Within r2SCAN+rVV10, a surface O atom (bonded to Si, and to Si of the adsorbate; 0.5 Å below the adsorbate-free surface's top heavy atom; one of 2 alike) beside the adsorbed product of the step O-H* + O-Si(SiCl3)Cl2* → (O)2Si(SiCl3)Cl* + HCl (earlier: Si2Cl6 binds at O-H and loses Cl as HCl; SiCl3 = trichlorosilyl) on amorphous SiO$_{2}$ with a surface OH density of 4.1 nm⁻² (surface concentration Γ = 0.69 nm⁻²) (remark: one small patch, and a learned potential made the glass; the surface is metastable, as it has a lower form; the product may have lower forms) is found to have a bond length O-Si of 1.63 Å and a bond length O-Si (to the adsorbate) of 1.64 Å.
Within LAK on r2SCAN geometries, an O atom (bonded to 1 In, 2 Ga and 1 Zn; 3.65 Å from the defect) at interstitial H (charge +1; as a hydroxyl; nearest metals In at 2.3 Å, In at 2.6 Å, Zn at 2.6 Å, In at 2.6 Å and In at 2.8 Å) in amorphous multicomponent oxide with In, Ga and Zn cations in a mole ratio of 4:1:1 (remark: such values missed their lab check; a learned potential made the glass) is found to have a quadrupole coupling C_Q of ¹⁷O of 3.25 MHz.
An O atom (bonded to 1 In, 2 Ga and 1 Zn; 2.69 Å from the defect) at an O vacancy holding two H (charge 0; as two H on metals; the missing O was bonded to 2 In and 1 Ga; nearest metals In at 2.0 Å, Ga at 2.0 Å, In at 2.9 Å, Ga at 3.6 Å and Ga at 3.9 Å) in glassy InGaZnO$_{4}$ was studied in r2SCAN (remark: such values missed their lab check; a learned potential made the glass; includes a lasting rearrangement of the glass), where its quadrupole coupling C_Q of ¹⁷O equals -4.40 MHz and its field-gradient asymmetry η equals 0.56.
Within rev-vdW-DF2, SiO adsorbed on Mo(110) precovered with 16.9 Si per nm² (1.12 nm² cell) is found to have a shortest bond from adsorbate O to surface Si of 1.68 Å, a shortest bond from adsorbate Si to surface Si of 2.47 Å and a O-Si bond length within the adsorbate of 1.73 Å.
a substrate-free HfO$_{2}$ film 3 cation layers thick, cut parallel to the (011) plane of the monoclinic P21/c crystal (without adsorbed species) was studied in HSE06 on r2SCAN+rVV10 geometries (remark: this method missed its lab check; the k-mesh can miss a band edge), where its ionisation energy (from the bulk band edge, face with the higher vacuum level) equals 7.93 eV and its ionisation energy (from the bulk band edge, face with the lower vacuum level) equals 7.23 eV.
one Pd atom on suspended single-layer 1H-MoS$_{2}$ containing one Mo vacancy was studied in RPBE on r2SCAN+rVV10 geometries (remark: not checked against measurements; leaving the opening costs more), where its barrier to pass through the sheet from its deepest site equals 0.34 eV.
Al/Ni-terminated NiAl(110) with one Ni atom 2.1 Å below the surface replaced by As was studied in rev-vdW-DF2 (remark: this method missed its lab check on pure metals; metastable, as a structure with a displaced host atom lies lower), where its substitution energy (As taken from gaseous AsH3 minus 3/2 H2, Ni returned to ferromagnetic solid Ni) equals 1.19 eV and its segregation energy (from the like site 4.2 Å deep, negative if this site is favored) equals -0.68 eV.
a single Ta adatom at an A step (with a square microfacet) of Ru(0001) was studied in transition-state theory on PBEsol (remark: the same calculation in r2SCAN+rVV10 missed its lab check on barriers), where its rate per path of hopping along the step's foot (25 °C) equals 0.00012 s⁻¹, its rate per path of hopping along the step's foot (100 °C) equals 0.23 s⁻¹, its rate per path of hopping along the step's foot (250 °C) equals 1300 s⁻¹ and its rate per path of hopping along the step's foot (400 °C) equals 160000 s⁻¹.
Cl substituting for Al at the Σ5 (210)[001] symmetric tilt grain boundary in L1_2-Al$_{3}$Sc (areal solute density 1/1.12 nm⁻²) was studied in r2SCAN (remark: not checked against measurements), where its segregation energy from a substitutional site in bulk Al3Sc (negative if bound) (most stable site) equals -1.52 eV.
Ge–Ge oxidation by H$_{2}$O$_{2}$(aq) in the GeH(GeH$_{3}$)$_{2}$-GeH$_{3}$ cluster model of Ge (3 additional explicit water molecules, 1 M etchant, single-step oxidation) was studied in ωB97M-V/SMD//B3LYP-D4 (remark: this method missed its lab check; the change with temperature is unreliable; B3LYP-D4 and ωB97M-V disagree, so the saddle may be misplaced; probably too high, as this functional overestimates saddles with a long O-O bond; ωB97M-V's barriers for Ge and SiGe are far above those from measured etch rates), where its Gibbs energy barrier at 80 °C (largest rise from the reactants or any minimum reached first) equals 188.7 kJ/mol and its log10 of the Eyring rate per bond in s⁻¹ (80 °C, 1 mol/L of etchant) equals -15.0.
Within r2SCAN, a Se-on-N substitution in β-Si$_{3}$N$_{4}$ (net charge +1, at the N lattice position having 3 Si atoms 1.73 to 1.74 Å away) (remark: such values missed their lab check) is found to have an initial-state N 1s binding-energy shift from the perfect crystal (mean over 2 atoms 2.7 Å from the defect's centre) of 0.51 eV, an initial-state N 1s binding-energy shift from the perfect crystal (mean over 2 atoms 2.9 Å from the defect's centre) of 0.41 eV, an initial-state N 1s binding-energy shift from the perfect crystal (mean over 2 atoms 3.0 Å from the defect's centre) of 0.61 eV, an initial-state N 1s binding-energy shift from the perfect crystal (one atom 3.1 Å from the defect's centre) of 0.61 eV, an initial-state N 1s binding-energy shift from the perfect crystal (mean over 2 atoms 3.4 Å from the defect's centre) of 0.69 eV and an initial-state N 1s binding-energy shift from the perfect crystal (one atom 4.4 Å from the defect's centre) of 1.60 eV.
C36 TiCr$_{2}$ [P6$_{3}$/mmc] (r2SCAN lattice parameters and atomic positions) was studied in PBEsol, where its ballistic conductance per area (across the (0001) plane) equals 0.421 ×10¹⁵ S/m², its ballistic conductance per area (across the (10-10) plane) equals 0.467 ×10¹⁵ S/m², its ballistic conductance per area (across the (11-20) plane) equals 0.472 ×10¹⁵ S/m² and its ballistic conductance per area (across the (10-11) plane) equals 0.473 ×10¹⁵ S/m².